Computed values

crystal	symmetry	method	average volume per atom [Å^3/atom]
orthorhombic MnCa3N3	Cmcm, orthorhombic	r²SCAN	15.2
TiO2(N2O4)	P-1	r2SCAN+U+rVV10	12.6